Calculated properties

Q: What does PBEsol give for the (001) face of Pb2O3 (space group No. 14) (slab thickness = 7.2 Å)?
A: The calculated Eg is 1.00 eV.

Task: estimate the HSE06 result for Zr2TiGeO8 (space group No. 44).
Answer: calculated Eg 3.81 eV

Task: estimate the HSE06 result for Ti4NiZn (space group P4/mmm).
Answer: calculated Eg 0.00 eV

Task: estimate the LDA result for Tl2SnF2Br3Cl (space group No. 8).
Answer: calculated Eg 2.15 eV

Q: What does PBEsol give for the (100) face of Au6Cu3Ga2 (space group No. 2) (slab thickness = 9.1 Å)?
A: The calculated Eg is 0.00 eV.

Task: estimate the r2SCAN result for the (001) face of SrOsO3 (space group No. 12) (slab thickness = 12.3 Å) (remark: doubtful: the gap is so narrow that the bands may be crossed or inverted).
Answer: calculated Eg 0.14 eV

Q: What does HISS give for the (001) face of Co2SnGe (space group No. 14) (slab thickness = 5.4 Å)?
A: The calculated Eg is 0.00 eV.

Task: estimate the HSEsol result for the (110) face of SrLa4Se5 (space group No. 139) (slab thickness = 9.1 Å).
Answer: calculated Eg 0.00 eV

Task: estimate the r2SCAN result for Al2NP (space group No. 31).
Answer: calculated Eg 0.68 eV

Q: What does HLE17 give for the (001) face of MnPd4 (space group No. 87) (slab thickness = 3.9 Å) (remark: not the ground state)?
A: The calculated Eg is 0.00 eV.

Task: estimate the HSE06 result for SrMg5Se2S4 (space group No. 5).
Answer: calculated Eg 3.57 eV

In the lab, bulk HfO2 (phase not stated) shows a band gap of 5.5 eV.
Task: estimate the HSE06 result for the (100) face of HfO2 (space group No. 12) (slab thickness = 7.7 Å).
Answer: calculated Eg 5.50 eV

Task: estimate the HSE06 result for the (10-10) face of Sr2NH (space group No. 166) (slab thickness = 5.4 Å).
Answer: calculated Eg 0.53 eV

Task: estimate the AM05 result for Ca3Bi3As2PSe2S (space group P1).
Answer: calculated Eg 1.07 eV

Task: estimate the HSE12 result for Cr2AgS4 (space group No. 12).
Answer: calculated Eg 0.00 eV

Q: What does PBEsol give for Ge6SnSi3C6 (space group No. 6)?
A: The calculated Eg is 0.27 eV.